Compound  Space group  System  Functional  Remark  Result
Zr₃₆Co  P-6m2  spin polarisation off  r²SCAN  -  formation enthalpy 0.05 eV atom⁻¹
Zn₂SnS₄(100) surface  I-42m  -  r²SCAN  -  surface energy σ 0.43 J/m^2
BaTiO₃ (barium metatitanate)  Amm2  wavelength: 589  HSE  -  n(589 nm, HSE06) 2.20; Δn at 589 nm (HSE06 bands) 0.076
LiTa₃O₈  P2₁/c  -  HSE  -  theoretical VBM–CBM gap 5.26 eV
NdB₃O₆ (neodymium metaborate)  C2/c  -  r²SCAN  4f levels left out  theoretical VBM–CBM gap 6.26 eV
MnVSe3  P21/m  -  r²SCAN  -  formation enthalpy -0.86 eV atom⁻¹
LiAlSe2  Pna21  -  r²SCAN  -  B_0 40 GPa
Tl₂ZrBr₆  R-3  -  r2SCAN+rVV10  -  net magnetic moment μ 0.00 μB/atom
Mg₈Cd₁₆Zn₇MnSe₃₂  I-4  -  r2SCAN+rVV10  -  B_0 56 GPa
Ba3In4Bi4  Immm  -  r2SCAN+rVV10  -  B_0 34 GPa
Zn5Te4Se  P3m1  Sb on Te's site  r2SCAN+rVV10, against HSE06's band edges  with a trapped carrier that spread in a larger cell  acceptor level position above E_v 0.74 eV; trap depth of the deepest defect level, relative to the nearest band edge 0.74 eV
BaAlBO₄  C2  -  HSE  -  theoretical VBM–CBM gap 5.86 eV